{"formula": "Co3Ni3Ru2Ta2Ti2", "sg": "No. 160", "xc": "r2SCAN", "formation energy per atom [eV per atom]": -0.19}